First-principles data

Calculations on In2S3Y (space group P-3m1, No. 164) with PET-OMat-S (machine-learned potential) yield a shear modulus (Hill average) of 18.67 GPa, a Young's modulus (Hill average) of 49.25 GPa, an elastic constant C11 of 76.67 GPa, an elastic constant C12 of 26.44 GPa, an elastic constant C13 of 30.96 GPa and an elastic constant C33 of 78.36 GPa.